Computed values

Compound, Space group, Method, Magnetic moment [μB per atom]
V2InO6, C2/m, DFT (PBEsol), 0.1